Relaxed structures from a DFT study of Cu(Me-amd) adsorbed on Al-terminated θ-CuAl2(001) precovered with 15.7 Al per nm²

They can include metastable forms and reference structures, such as a clean host or a free molecule. Learned potentials proposed many of the starting structures, and made any amorphous part.

A slab (Al87C4Cu25H9N2), relaxed in rev-vdW-DF2 with the first 48 atoms held:
127
Lattice="12.0884 0 0 0 12.0884 0 0 0 27.5" pbc="T T F"
Al 3.979 0.957 6
Al 10.023 0.957 6
Al 0.957 2.065 6
Al 7.001 2.065 6
Al 5.088 3.979 6
Al 11.132 3.979 6
Al 2.065 5.088 6
Al 8.11 5.088 6
Al 3.979 7.001 6
Al 10.023 7.001 6
Al 0.957 8.11 6
Al 7.001 8.11 6
Al 5.088 10.023 6
Al 11.132 10.023 6
Al 2.065 11.132 6
Al 8.11 11.132 6
Cu 0 0 7.218
Cu 6.044 0 7.218
Cu 3.022 3.022 7.218
Cu 9.066 3.022 7.218
Cu 0 6.044 7.218
Cu 6.044 6.044 7.218
Cu 3.022 9.066 7.218
Cu 9.066 9.066 7.218
Al 2.065 0.957 8.435
Al 8.11 0.957 8.435
Al 5.088 2.065 8.435
Al 11.132 2.065 8.435
Al 0.957 3.979 8.435
Al 7.001 3.979 8.435
Al 3.979 5.088 8.435
Al 10.023 5.088 8.435
Al 2.065 7.001 8.435
Al 8.11 7.001 8.435
Al 5.088 8.11 8.435
Al 11.132 8.11 8.435
Al 0.957 10.023 8.435
Al 7.001 10.023 8.435
Al 3.979 11.132 8.435
Al 10.023 11.132 8.435
Cu 0 0 9.653
Cu 6.044 0 9.653
Cu 3.022 3.022 9.653
Cu 9.066 3.022 9.653
Cu 0 6.044 9.653
Cu 6.044 6.044 9.653
Cu 3.022 9.066 9.653
Cu 9.066 9.066 9.653
Al 2.106 11.148 10.748
Al 10.003 0.946 10.847
Al 4.032 0.971 10.835
Al 7.042 2.01 10.843
Al 0.925 2.09 10.798
Al 5.092 3.94 10.797
Al 11.122 3.977 10.801
Al 2.095 5.117 10.8
Al 8.112 5.097 10.792
Al 9.988 7.004 10.774
Al 0.932 8.129 10.78
Al 6.971 8.119 10.831
Al 5.111 10.006 10.83
Al 11.07 10.073 10.834
Al 3.997 7.014 10.865
Al 8.095 11.138 10.897
Cu 12.062 0.035 12.111
Cu 3.002 2.989 12.142
Cu 9.105 3.021 12.129
Cu 6.003 6.026 12.121
Cu 12.067 6.074 12.102
Cu 3.007 9.005 12.144
Cu 9.019 9.085 12.141
Cu 6.076 0.021 12.183
Al 6.917 3.837 12.934
Al 0.883 10.008 12.948
Al 2.167 0.784 12.951
Al 0.875 3.984 13.019
Al 11.137 8.146 13.004
Al 9.965 5.179 13.05
Al 4.085 11.003 13.136
Al 3.879 5.077 13.159
Al 8.002 7.036 13.177
Al 8.176 0.959 13.273
Al 11.121 2.013 13.308
Al 4.962 2.059 13.338
Al 1.992 6.996 13.252
Al 6.973 9.969 13.338
Al 10.031 11.153 13.32
Al 5.022 8.014 13.383
Al 6.126 5.725 14.745
Al 6.039 0.098 14.846
Al 2.595 2.737 14.826
Al 9.131 3.239 14.783
Al 9.217 8.875 14.782
Al 2.698 9.224 14.809
Al 0.299 12.002 14.766
Al 11.765 6.299 14.97
Al 12 9.174 15.342
Al 6.545 3.053 15.427
Al 2.201 5.353 15.357
Al 3.001 11.972 15.395
Al 12.077 3.62 15.471
Al 9.023 5.978 15.513
Al 5.182 9.758 15.578
Cu 4.522 1.774 16.011
Al 4.28 7.23 16.028
Al 8.215 1.044 16.164
Al 10.801 1.523 16.223
Al 7.085 7.766 16.241
Al 10.289 10.974 16.219
Al 7.652 10.47 16.282
Al 4.384 4.298 16.388
Al 1.582 7.574 16.674
H 5.086 11.786 17.851
N 4.545 1.713 18.01
N 4.265 4.008 18.261
C 4.758 0.403 18.625
H 4.122 6.073 18.57
C 4.372 2.764 18.792
H 3.83 12.084 19.066
C 4.069 5.145 19.159
H 5.542 0.424 19.4
H 3.081 5.128 19.65
H 4.85 5.207 19.935
C 4.297 2.622 20.293
H 4.087 1.594 20.597
H 3.514 3.269 20.706
H 5.25 2.928 20.755

A slab (Al87C4Cu25H9N2), relaxed in rev-vdW-DF2 with the first 48 atoms held:
127
Lattice="12.0884 0 0 0 12.0884 0 0 0 27.5" pbc="T T F"
Al 3.979 0.957 6
Al 10.023 0.957 6
Al 0.957 2.065 6
Al 7.001 2.065 6
Al 5.088 3.979 6
Al 11.132 3.979 6
Al 2.065 5.088 6
Al 8.11 5.088 6
Al 3.979 7.001 6
Al 10.023 7.001 6
Al 0.957 8.11 6
Al 7.001 8.11 6
Al 5.088 10.023 6
Al 11.132 10.023 6
Al 2.065 11.132 6
Al 8.11 11.132 6
Cu 0 0 7.218
Cu 6.044 0 7.218
Cu 3.022 3.022 7.218
Cu 9.066 3.022 7.218
Cu 0 6.044 7.218
Cu 6.044 6.044 7.218
Cu 3.022 9.066 7.218
Cu 9.066 9.066 7.218
Al 2.065 0.957 8.435
Al 8.11 0.957 8.435
Al 5.088 2.065 8.435
Al 11.132 2.065 8.435
Al 0.957 3.979 8.435
Al 7.001 3.979 8.435
Al 3.979 5.088 8.435
Al 10.023 5.088 8.435
Al 2.065 7.001 8.435
Al 8.11 7.001 8.435
Al 5.088 8.11 8.435
Al 11.132 8.11 8.435
Al 0.957 10.023 8.435
Al 7.001 10.023 8.435
Al 3.979 11.132 8.435
Al 10.023 11.132 8.435
Cu 0 0 9.653
Cu 6.044 0 9.653
Cu 3.022 3.022 9.653
Cu 9.066 3.022 9.653
Cu 0 6.044 9.653
Cu 6.044 6.044 9.653
Cu 3.022 9.066 9.653
Cu 9.066 9.066 9.653
Al 3.992 0.932 10.783
Al 10.001 0.926 10.83
Al 0.957 2.08 10.812
Al 5.096 3.971 10.799
Al 11.149 3.972 10.807
Al 2.109 5.134 10.779
Al 8.108 5.116 10.754
Al 10.004 7.034 10.793
Al 0.942 8.111 10.834
Al 6.973 8.135 10.832
Al 5.102 9.998 10.835
Al 11.097 10.058 10.839
Al 2.078 11.13 10.777
Al 7.053 2.025 10.857
Al 3.995 7.024 10.876
Al 8.095 11.11 10.892
Cu 0.023 0.045 12.096
Cu 3.05 2.998 12.107
Cu 9.118 3.021 12.136
Cu 5.976 6.044 12.148
Cu 12.047 6.054 12.132
Cu 3.001 9.01 12.136
Cu 6.091 12.063 12.148
Cu 9.045 9.112 12.155
Al 2.178 0.872 13.042
Al 5.148 2.107 13.01
Al 7.014 3.951 12.998
Al 9.847 5.243 12.974
Al 0.87 10.046 13.009
Al 11.211 2.118 13.112
Al 1.038 4.044 13.059
Al 11.14 8.132 13.111
Al 3.91 5.04 13.247
Al 7.942 7.147 13.198
Al 4.057 11.018 13.154
Al 10.079 11.194 13.241
Al 8.173 0.94 13.312
Al 2.022 6.938 13.278
Al 5.056 8.097 13.445
Al 6.977 10 13.409
Al 9.001 3.192 14.745
Al 2.734 9.168 14.721
Al 0.212 0.128 14.841
Al 5.867 0.171 14.78
Al 6.104 5.781 14.767
Al 11.816 6.016 14.838
Al 9.228 8.964 14.84
Al 3.212 2.673 14.951
Al 0.412 2.98 15.342
Al 6.168 2.946 15.373
Al 2.235 5.163 15.421
Al 11.956 9.348 15.438
Al 8.921 6.075 15.466
Al 2.986 11.998 15.493
Al 6.976 7.957 16.042
Al 4.894 10.018 16.01
Al 10.11 11.282 16.023
Al 4.243 7.313 16.148
Al 7.955 1.152 16.192
Al 7.508 10.589 16.206
Cu 10.55 4.349 16.259
Al 1.496 7.493 16.412
Al 4.502 4.581 16.61
Al 10.532 1.81 16.691
H 10.486 6.529 18.049
N 10.702 4.454 18.23
N 10.77 2.154 18.543
C 10.79 5.795 18.806
H 10.651 0.093 18.867
C 10.863 3.413 19.033
H 11.821 6.048 19.115
C 10.852 1.007 19.447
H 10.126 5.919 19.678
H 11.853 0.89 19.896
H 10.102 1.055 20.253
C 11.148 3.633 20.498
H 11.917 4.407 20.625
H 11.488 2.724 21
H 10.243 3.99 21.015

A slab (Al87C4Cu25H9N2), relaxed in rev-vdW-DF2 with the first 48 atoms held:
127
Lattice="12.0884 0 0 0 12.0884 0 0 0 27.5" pbc="T T F"
Al 3.979 0.957 6
Al 10.023 0.957 6
Al 0.957 2.065 6
Al 7.001 2.065 6
Al 5.088 3.979 6
Al 11.132 3.979 6
Al 2.065 5.088 6
Al 8.11 5.088 6
Al 3.979 7.001 6
Al 10.023 7.001 6
Al 0.957 8.11 6
Al 7.001 8.11 6
Al 5.088 10.023 6
Al 11.132 10.023 6
Al 2.065 11.132 6
Al 8.11 11.132 6
Cu 0 0 7.218
Cu 6.044 0 7.218
Cu 3.022 3.022 7.218
Cu 9.066 3.022 7.218
Cu 0 6.044 7.218
Cu 6.044 6.044 7.218
Cu 3.022 9.066 7.218
Cu 9.066 9.066 7.218
Al 2.065 0.957 8.435
Al 8.11 0.957 8.435
Al 5.088 2.065 8.435
Al 11.132 2.065 8.435
Al 0.957 3.979 8.435
Al 7.001 3.979 8.435
Al 3.979 5.088 8.435
Al 10.023 5.088 8.435
Al 2.065 7.001 8.435
Al 8.11 7.001 8.435
Al 5.088 8.11 8.435
Al 11.132 8.11 8.435
Al 0.957 10.023 8.435
Al 7.001 10.023 8.435
Al 3.979 11.132 8.435
Al 10.023 11.132 8.435
Cu 0 0 9.653
Cu 6.044 0 9.653
Cu 3.022 3.022 9.653
Cu 9.066 3.022 9.653
Cu 0 6.044 9.653
Cu 6.044 6.044 9.653
Cu 3.022 9.066 9.653
Cu 9.066 9.066 9.653
Al 3.978 0.945 10.81
Al 0.959 2.042 10.83
Al 7.045 2.003 10.845
Al 5.101 3.942 10.77
Al 11.164 3.945 10.815
Al 2.092 5.135 10.774
Al 8.116 5.113 10.763
Al 10.007 7.022 10.78
Al 0.948 8.099 10.828
Al 6.973 8.139 10.838
Al 11.084 10.059 10.843
Al 2.069 11.155 10.802
Al 10.015 0.943 10.876
Al 3.987 7.03 10.897
Al 5.094 10.021 10.869
Al 8.092 11.142 10.895
Cu 3.006 3.031 12.003
Cu 0.04 0.044 12.142
Cu 9.093 3.036 12.137
Cu 0.006 6.028 12.123
Cu 6.001 6.04 12.118
Cu 9.027 9.111 12.144
Cu 6.045 0.036 12.185
Cu 2.998 9.041 12.169
Al 6.895 3.836 12.917
Al 0.968 3.937 13.04
Al 9.905 5.22 12.964
Al 0.819 9.963 12.961
Al 3.841 5.026 13.097
Al 11.106 8.044 13.105
Al 3.901 11.206 13.092
Al 4.878 2.097 13.225
Al 7.969 7.106 13.21
Al 8.15 0.995 13.321
Al 2.061 1.226 13.348
Al 11.092 2.027 13.324
Al 10.032 11.213 13.26
Al 1.996 6.997 13.363
Al 5.026 8.123 13.431
Al 6.954 10.016 13.368
Al 5.943 5.814 14.61
Al 5.941 0.124 14.811
Al 8.976 3.368 14.815
Al 11.977 5.796 14.837
Al 9.213 8.982 14.764
Al 2.69 9.26 14.781
Al 0.275 11.963 14.804
Al 6.287 2.865 15.392
Al 2.549 5.071 15.446
Al 9.355 6.17 15.404
Al 11.95 9.201 15.416
Al 0.823 2.848 15.45
Al 3.09 11.924 15.586
Al 3.562 2.5 15.697
Al 5.082 9.855 15.784
Al 10.688 1.676 16.108
Al 4.235 7.329 16.136
Al 7.136 7.719 16.094
Al 8.095 1.069 16.24
Al 10.21 11.11 16.159
Al 7.598 10.485 16.28
Cu 7.399 4.947 16.39
Al 1.517 7.376 16.361
Al 4.861 4.667 16.83
H 9.573 4.435 18.038
N 7.514 4.628 18.351
N 5.22 4.628 18.679
C 8.871 4.492 18.88
H 3.152 4.605 18.989
C 6.482 4.574 19.172
H 8.999 3.572 19.475
H 9.167 5.361 19.495
C 4.075 4.608 19.588
H 4.058 3.708 20.225
H 4.04 5.499 20.238
C 6.65 4.447 20.665
H 6.301 3.459 21.005
H 7.689 4.57 20.979
H 6.04 5.199 21.184

A slab (Al87C4Cu25H9N2), relaxed in rev-vdW-DF2 with the first 48 atoms held:
127
Lattice="12.0884 0 0 0 12.0884 0 0 0 27.5" pbc="T T F"
Al 3.979 0.957 6
Al 10.023 0.957 6
Al 0.957 2.065 6
Al 7.001 2.065 6
Al 5.088 3.979 6
Al 11.132 3.979 6
Al 2.065 5.088 6
Al 8.11 5.088 6
Al 3.979 7.001 6
Al 10.023 7.001 6
Al 0.957 8.11 6
Al 7.001 8.11 6
Al 5.088 10.023 6
Al 11.132 10.023 6
Al 2.065 11.132 6
Al 8.11 11.132 6
Cu 0 0 7.218
Cu 6.044 0 7.218
Cu 3.022 3.022 7.218
Cu 9.066 3.022 7.218
Cu 0 6.044 7.218
Cu 6.044 6.044 7.218
Cu 3.022 9.066 7.218
Cu 9.066 9.066 7.218
Al 2.065 0.957 8.435
Al 8.11 0.957 8.435
Al 5.088 2.065 8.435
Al 11.132 2.065 8.435
Al 0.957 3.979 8.435
Al 7.001 3.979 8.435
Al 3.979 5.088 8.435
Al 10.023 5.088 8.435
Al 2.065 7.001 8.435
Al 8.11 7.001 8.435
Al 5.088 8.11 8.435
Al 11.132 8.11 8.435
Al 0.957 10.023 8.435
Al 7.001 10.023 8.435
Al 3.979 11.132 8.435
Al 10.023 11.132 8.435
Cu 0 0 9.653
Cu 6.044 0 9.653
Cu 3.022 3.022 9.653
Cu 9.066 3.022 9.653
Cu 0 6.044 9.653
Cu 6.044 6.044 9.653
Cu 3.022 9.066 9.653
Cu 9.066 9.066 9.653
Al 3.975 0.947 10.805
Al 7.032 2.019 10.844
Al 0.961 2.05 10.83
Al 11.165 3.949 10.809
Al 5.086 3.972 10.801
Al 2.096 5.127 10.806
Al 8.111 5.115 10.759
Al 10.003 7.017 10.767
Al 0.956 8.094 10.823
Al 6.97 8.132 10.834
Al 11.087 10.056 10.838
Al 2.079 11.15 10.802
Al 10.017 0.939 10.861
Al 3.988 7.019 10.9
Al 5.093 10.012 10.861
Al 8.09 11.141 10.891
Cu 3.008 3.039 12.023
Cu 0.035 0.036 12.13
Cu 9.108 3.022 12.12
Cu 5.994 6.043 12.133
Cu 12.085 6.03 12.123
Cu 9.013 9.108 12.132
Cu 6.044 0.024 12.17
Cu 3.001 9.02 12.167
Al 6.955 3.893 12.937
Al 9.883 5.224 12.973
Al 0.842 9.973 12.962
Al 4.964 2.124 13.138
Al 0.968 3.947 13.085
Al 11.103 8.082 13.059
Al 3.943 11.147 13.119
Al 3.916 4.981 13.243
Al 7.968 7.105 13.211
Al 10.022 11.207 13.237
Al 8.142 0.975 13.297
Al 2.099 1.133 13.265
Al 11.121 2.032 13.307
Al 2.033 6.929 13.34
Al 5.03 8.045 13.429
Al 6.93 10.006 13.372
Al 9.022 3.297 14.749
Al 6.143 5.747 14.749
Al 9.21 8.998 14.747
Al 5.91 0.183 14.802
Al 11.853 5.931 14.777
Al 2.7 9.199 14.759
Al 0.249 11.964 14.783
Al 0.853 2.654 15.41
Al 6.303 2.971 15.362
Al 2.339 4.965 15.446
Al 11.906 9.223 15.385
Al 9.131 6.024 15.468
Al 3.595 2.468 15.551
Al 3.032 11.897 15.577
Al 5.071 9.906 15.745
Al 4.368 7.337 16.07
Al 7.155 7.844 16.111
Al 10.182 11.136 16.148
Al 8.062 1.142 16.204
Al 10.68 1.676 16.164
Al 7.585 10.567 16.241
Al 1.423 7.406 16.344
Al 4.795 4.61 16.849
Cu 2.945 6.045 17.542
H 7.282 3.915 18.049
N 5.382 4.544 18.663
C 6.717 4.037 18.984
N 3.428 5.58 19.349
H 6.691 3.05 19.477
H 7.284 4.74 19.617
C 4.567 4.971 19.652
H 1.695 6.559 19.982
C 2.536 6.012 20.423
H 2.12 5.158 20.987
C 4.96 4.773 21.093
H 3.039 6.686 21.137
H 5.725 4.001 21.209
H 5.357 5.712 21.513
H 4.089 4.491 21.698

A slab (Al87C4Cu25H9N2), relaxed in rev-vdW-DF2 with the first 48 atoms held:
127
Lattice="12.0884 0 0 0 12.0884 0 0 0 27.5" pbc="T T F"
Al 3.979 0.957 6
Al 10.023 0.957 6
Al 0.957 2.065 6
Al 7.001 2.065 6
Al 5.088 3.979 6
Al 11.132 3.979 6
Al 2.065 5.088 6
Al 8.11 5.088 6
Al 3.979 7.001 6
Al 10.023 7.001 6
Al 0.957 8.11 6
Al 7.001 8.11 6
Al 5.088 10.023 6
Al 11.132 10.023 6
Al 2.065 11.132 6
Al 8.11 11.132 6
Cu 0 0 7.218
Cu 6.044 0 7.218
Cu 3.022 3.022 7.218
Cu 9.066 3.022 7.218
Cu 0 6.044 7.218
Cu 6.044 6.044 7.218
Cu 3.022 9.066 7.218
Cu 9.066 9.066 7.218
Al 2.065 0.957 8.435
Al 8.11 0.957 8.435
Al 5.088 2.065 8.435
Al 11.132 2.065 8.435
Al 0.957 3.979 8.435
Al 7.001 3.979 8.435
Al 3.979 5.088 8.435
Al 10.023 5.088 8.435
Al 2.065 7.001 8.435
Al 8.11 7.001 8.435
Al 5.088 8.11 8.435
Al 11.132 8.11 8.435
Al 0.957 10.023 8.435
Al 7.001 10.023 8.435
Al 3.979 11.132 8.435
Al 10.023 11.132 8.435
Cu 0 0 9.653
Cu 6.044 0 9.653
Cu 3.022 3.022 9.653
Cu 9.066 3.022 9.653
Cu 0 6.044 9.653
Cu 6.044 6.044 9.653
Cu 3.022 9.066 9.653
Cu 9.066 9.066 9.653
Al 3.978 0.944 10.809
Al 0.96 2.042 10.831
Al 7.045 2.003 10.845
Al 5.101 3.943 10.77
Al 11.165 3.945 10.814
Al 2.093 5.135 10.774
Al 8.117 5.113 10.763
Al 10.008 7.022 10.78
Al 0.949 8.098 10.829
Al 6.973 8.139 10.839
Al 11.085 10.058 10.843
Al 2.069 11.154 10.801
Al 10.016 0.943 10.876
Al 3.987 7.029 10.897
Al 5.094 10.02 10.869
Al 8.092 11.141 10.895
Cu 3.006 3.03 12.003
Cu 0.041 0.043 12.142
Cu 9.094 3.035 12.136
Cu 0.006 6.027 12.123
Cu 6.001 6.04 12.118
Cu 9.028 9.11 12.144
Cu 6.045 0.035 12.184
Cu 2.999 9.041 12.169
Al 6.897 3.837 12.916
Al 0.969 3.937 13.042
Al 9.906 5.22 12.963
Al 0.821 9.962 12.962
Al 3.843 5.024 13.1
Al 11.107 8.044 13.104
Al 3.901 11.206 13.091
Al 4.88 2.096 13.222
Al 7.97 7.105 13.21
Al 8.15 0.993 13.32
Al 2.062 1.225 13.348
Al 11.094 2.027 13.323
Al 10.032 11.212 13.261
Al 1.998 6.995 13.363
Al 5.026 8.121 13.431
Al 6.955 10.016 13.367
Al 5.945 5.813 14.611
Al 5.941 0.124 14.811
Al 8.977 3.367 14.813
Al 11.979 5.798 14.837
Al 9.214 8.98 14.763
Al 2.692 9.258 14.782
Al 0.276 11.962 14.804
Al 6.288 2.866 15.389
Al 2.55 5.07 15.449
Al 9.357 6.169 15.404
Al 11.951 9.198 15.416
Al 0.824 2.846 15.451
Al 3.092 11.923 15.586
Al 3.565 2.5 15.693
Al 5.086 9.851 15.779
Al 10.688 1.674 16.105
Al 4.238 7.326 16.141
Al 7.139 7.716 16.097
Al 8.095 1.068 16.239
Al 10.211 11.107 16.159
Al 7.599 10.484 16.279
Cu 7.401 4.948 16.39
Al 1.52 7.375 16.361
Al 4.864 4.665 16.834
H 9.58 4.411 18.026
N 7.521 4.605 18.346
N 5.229 4.589 18.681
C 8.879 4.46 18.87
H 3.162 4.511 18.992
C 6.492 4.529 19.169
H 9.007 3.535 19.456
H 9.178 5.322 19.493
C 4.085 4.526 19.59
H 4.089 3.615 20.211
H 4.029 5.405 20.255
C 6.672 4.361 20.656
H 6.429 3.328 20.953
H 7.695 4.575 20.975
H 5.992 5.024 21.207

A slab (Al87Cu24), relaxed in rev-vdW-DF2 with the first 48 atoms held:
111
Lattice="12.0884 0 0 0 12.0884 0 0 0 27.5" pbc="T T F"
Al 3.979 0.957 6
Al 10.023 0.957 6
Al 0.957 2.065 6
Al 7.001 2.065 6
Al 5.088 3.979 6
Al 11.132 3.979 6
Al 2.065 5.088 6
Al 8.11 5.088 6
Al 3.979 7.001 6
Al 10.023 7.001 6
Al 0.957 8.11 6
Al 7.001 8.11 6
Al 5.088 10.023 6
Al 11.132 10.023 6
Al 2.065 11.132 6
Al 8.11 11.132 6
Cu 0 0 7.218
Cu 6.044 0 7.218
Cu 3.022 3.022 7.218
Cu 9.066 3.022 7.218
Cu 0 6.044 7.218
Cu 6.044 6.044 7.218
Cu 3.022 9.066 7.218
Cu 9.066 9.066 7.218
Al 2.065 0.957 8.435
Al 8.11 0.957 8.435
Al 5.088 2.065 8.435
Al 11.132 2.065 8.435
Al 0.957 3.979 8.435
Al 7.001 3.979 8.435
Al 3.979 5.088 8.435
Al 10.023 5.088 8.435
Al 2.065 7.001 8.435
Al 8.11 7.001 8.435
Al 5.088 8.11 8.435
Al 11.132 8.11 8.435
Al 0.957 10.023 8.435
Al 7.001 10.023 8.435
Al 3.979 11.132 8.435
Al 10.023 11.132 8.435
Cu 0 0 9.653
Cu 6.044 0 9.653
Cu 3.022 3.022 9.653
Cu 9.066 3.022 9.653
Cu 0 6.044 9.653
Cu 6.044 6.044 9.653
Cu 3.022 9.066 9.653
Cu 9.066 9.066 9.653
Al 3.991 0.937 10.781
Al 7.047 2.013 10.84
Al 0.944 2.081 10.815
Al 5.085 3.966 10.806
Al 11.146 3.967 10.816
Al 2.097 5.12 10.803
Al 8.114 5.102 10.778
Al 10.003 7.013 10.782
Al 0.945 8.108 10.805
Al 6.975 8.124 10.837
Al 5.102 9.998 10.838
Al 11.08 10.07 10.84
Al 2.081 11.137 10.777
Al 10.014 0.948 10.864
Al 3.992 7.013 10.875
Al 8.108 11.13 10.885
Cu 0.001 0.051 12.127
Cu 3.023 3.008 12.111
Cu 9.116 3.024 12.127
Cu 5.984 6.029 12.14
Cu 12.074 6.047 12.111
Cu 3.01 9.006 12.14
Cu 9.038 9.106 12.136
Cu 6.083 12.058 12.137
Al 2.171 0.869 13.037
Al 5.086 2.07 13.042
Al 6.976 3.888 12.961
Al 9.937 5.192 13.041
Al 11.139 8.112 13.039
Al 0.87 10.001 12.962
Al 0.956 3.98 13.075
Al 7.998 7.083 13.161
Al 4.061 11.019 13.165
Al 8.167 0.966 13.293
Al 11.125 2.061 13.322
Al 3.916 5.044 13.268
Al 2.022 6.937 13.265
Al 10.031 11.19 13.293
Al 5.05 8.07 13.435
Al 6.971 9.992 13.383
Al 6.158 5.747 14.74
Al 2.732 9.177 14.739
Al 5.927 0.167 14.77
Al 8.982 3.288 14.789
Al 9.237 8.949 14.771
Al 0.264 12.006 14.787
Al 3.086 2.744 14.91
Al 11.805 6.122 14.914
Al 6.17 2.917 15.371
Al 2.23 5.258 15.431
Al 11.987 9.195 15.37
Al 0.287 3.334 15.515
Al 9.022 6.055 15.489
Al 3.026 12.052 15.488
Al 6.989 7.972 15.935
Al 4.928 10.034 15.98
Al 4.28 7.304 16.118
Al 8.004 1.174 16.226
Al 10.632 1.566 16.165
Al 7.576 10.602 16.184
Al 10.239 11.026 16.226
Al 4.507 4.579 16.548
Al 1.558 7.534 16.554
